Calculated properties

Crystal	Symmetry	System	Theory	Calculated VBM–CBM gap [eV]	experiment
Cd2SnCuSe4	Imm2	-	DFT (LDA)	0.0	-
K₆ZnCdH₁₀	I4̄2m	+2% biaxial strain in the (001) plane, other dimensions held	DFT-PBEsol	3.4	-
La₄IrO₇	C2/m	-1.5% uniaxial strain along [010]	DFT-PBEsol	0.0	-
FeRh₂Ge	Fm3̄m	-	DFT-PBEsol	0.0	-
Ga₅InN₆	Pmm2	-	DFT-HSE06	2.3	-
NaLuRhSb	P-42m	-	DFT-HSE06	0.0	-
C₄H₅F₃O₃	P1̄	at 4.5 GPa	DFT (LDA)	4.7	-
C₄H₉PO₄S	Pc	+1% uniaxial strain along [001]	HSE06+D3(BJ)	5.4	-
Mg3BN3	P63/mmc	-	DFT-r2SCAN	1.8	-
CrCo2PdN	P4/mmm	-	DFT-HSE06	0.0	-
zincite (zinc(II) oxide)	-	-	rSCAN	1.3	band gap 3.44 eV
ScB₃N₄	Cm	-	revPBE0	3.2	-
Hf₆C₂B	P3̄1m	P-31m order with 33% unlike pairs	DFT-PBEsol	0.0	-
Ti8CdCu3	C2/m	+2.4% uniaxial strain along [001], other dimensions held	DFT-r2SCAN	0.0	-
cubic stannic oxide	Pa3̄	-	GW (G0W0 from r2SCAN)	2.7	SnO2 (rutile, P42/mnm): band gap 3.7 eV (0 K)
Ca₂HfTiO₆	I4/m	+1.6% uniaxial strain along [100]	DFT-r2SCAN	3.4	-